Computed values

1. N2Zn3 (Ia-3), (111) face: r²SCAN non-dissociative CH4 adsorption energy with the r2SCAN functional -0.09 eV
2. RhRuScTe2Zr (R3m), (11-20) face: r²SCAN non-dissociative CH4 adsorption energy with the r2SCAN functional -0.25 eV
3. IrNbTa (Cmmm), (100) face: r²SCAN non-dissociative CH4 adsorption energy with the r2SCAN functional -0.28 eV
4. FeIrTa6 (Pm-3), (111) face: r²SCAN non-dissociative CH4 adsorption energy with the r2SCAN functional -0.27 eV